DFT results

r2SCAN+rVV10 predicts that Ni5IrWTa (space group Amm2) has an energy of formation of -0.24 eV/atom.